When a neutral N vacancy (site 2 of 8) in InGa4Al3N8 (space group Cm) (32-atom cell) is calculated with HSE06 hybrid DFT, the computed width of the largest electronic gap close to E$_{F}$ is 1.865 eV, the computed HOMO-LUMO energy gap ΔE$_{HL}$ is 0.495 eV, the net spin magnetic moment per cell is 1 Bohr magnetons and the highest spin moment of any atom is 0.059 Bohr magnetons.
When orthorhombic MgLaNO (space group No. 29) is calculated with r²SCANh, the computed width of the largest electronic gap close to E$_{F}$ is 2.481 eV and the computed HOMO-LUMO energy gap ΔE$_{HL}$ is 2.481 eV.
When Ba substituting for La in Rb2AcLaSe4 (space group P2/m) (1 in 4) is calculated with r²SCAN+D3(BJ), the computed width of the largest electronic gap close to E$_{F}$ is 2.833 eV and the computed HOMO-LUMO energy gap ΔE$_{HL}$ is 0.000 eV.
When Sn substituting for Zn in ZnSiO3 (space group Ibam) (1 in 8) is calculated with r2SCAN meta-GGA, the computed width of the largest electronic gap close to E$_{F}$ is 3.121 eV and the computed HOMO-LUMO energy gap ΔE$_{HL}$ is 3.121 eV.
We ran HSEsol on the point defect V$_{Pb}^{0}$ (site 4 of 6) in monoclinic Pb$_{6}$SnSSe$_{6}$ (space group No. 8) (cell size N$_{atoms}$ = 42) and found that its computed width of the largest electronic gap close to E$_{F}$ is 0.572 eV and its computed HOMO-LUMO energy gap ΔE$_{HL}$ is 0.000 eV.
When the point defect Nb$_{Cu}$ in chalcopyrite-type CuPN$_{2}$ (1/10 substitution) is calculated with DD-r²SCANH, the computed width of the largest electronic gap close to E$_{F}$ is 1.134 eV, the computed HOMO-LUMO energy gap ΔE$_{HL}$ is 1.121 eV, the net spin magnetic moment per cell is 4 Bohr magnetons and the highest spin moment of any atom is 1.775 Bohr magnetons.
We ran HISS on orthorhombic W$_{6}$PCl$_{17}$ (space group No. 44) (remark: doubtful: a missing or small moment may come from starting with too little spin, or none) and found that its computed width of the largest electronic gap close to E$_{F}$ is 0.460 eV and its computed HOMO-LUMO energy gap ΔE$_{HL}$ is 0.426 eV.
When Ca4SnTe5 (space group I4/mmm) is calculated with HSE06 hybrid DFT (remark: doubtful: differences from other cells or methods may come from unequal k-meshes, smearings or other settings), the computed width of the largest electronic gap close to E$_{F}$ is 0.997 eV and the computed HOMO-LUMO energy gap ΔE$_{HL}$ is 0.997 eV.